First-principles data

DD-r2SCANH with spin-orbit coupling gives CdAl4As4S (space group No. 160) a calculated bandgap of 2.45 eV.